HfTe2, sheet / GGA-PBE / unit-cell edge length a: 3.983 Å / vertical height h between the lowest and highest atoms: 3.535 Å